Si(100)-(2×1) with two F atoms per dimer, one at each end, surface F atom (bonded to Si of the adsorbate; 0.1 Å above the adsorbate-free surface's top heavy atom) beside reacted Si2H6 (split into H4Si (with no bond to the surface) and FH2Si (with F from the slab, on Si)), surface coverage 0.85 nm⁻² | HSE06 ΔSCF on r2SCAN+rVV10 geometries (remark: its lab check passed, but had no case like this; other products may be lower) | core-level F 1s binding energy (from the vacuum level of the adsorbate-free surface, calibrated to one measured line): 691.88 eV
OH-terminated amorphous HfO2 (6.7 OH nm⁻²), F atom (in CHF2; bonded to C) of reacted CF2 (turned into CHF2 (with H from the slab, on Hf and O)), surface coverage 0.84 nm⁻² | PBEsol ΔSCF on r2SCAN+rVV10 geometries (remark: its lab check passed, but had no case like this; one small patch, and a learned potential made the glass; other products may be lower) | core-level F 1s binding energy (from the vacuum level of the adsorbate-free surface, calibrated to one measured line): 691.41 eV